DFT results

YNiSi (P-6m2)
functional: DFT (r2SCAN)
resistivity times mean free path along worst axis: 14.3 ×10⁻¹⁶ Ω m²

InTi<sub>4</sub>Te<sub>8</sub> (R-3m)
functional: r²SCAN+rVV10
resistivity times mean free path along worst axis: 260 ×10⁻¹⁶ Ω m²
spin polarisation of current: 55 %

MoMn2PtN (P4/mmm)
functional: DFT (r2SCAN)
resistivity times mean free path along worst axis: 8.98 ×10⁻¹⁶ Ω m²

Sc<sub>5</sub>Ni<sub>4</sub>Rh (P4/mmm)
functional: DFT (r2SCAN)
resistivity times mean free path along worst axis: 10.6 ×10⁻¹⁶ Ω m²

Y<sub>3</sub>Ni<sub>2</sub>Sn<sub>2</sub> (Immm)
functional: DFT (r2SCAN)
resistivity times mean free path along worst axis: 67.0 ×10⁻¹⁶ Ω m²

Au<sub>7</sub>Zn<sub>3</sub>Ga (C2/m)
functional: DFT (r2SCAN)
resistivity times mean free path along worst axis: 14.8 ×10⁻¹⁶ Ω m²

MnPd<sub>2</sub>Cu (P4/mmm)
functional: DFT (r2SCAN)
resistivity times mean free path along worst axis: 13.0 ×10⁻¹⁶ Ω m²
spin polarisation of current: 40 %

Sr2PdIn3 (P63/mmc)
functional: DFT (r2SCAN)
resistivity times mean free path along worst axis: 24.5 ×10⁻¹⁶ Ω m²